First-principles data

CoP₂O₇ [P2₁]
functional: r²SCAN+U
magnetic moment: 0.0 μB/atom

Ti₄MnPt₅ [Pmmm]
functional: DFT (r2SCAN)
magnetic moment: 0.1 μB/atom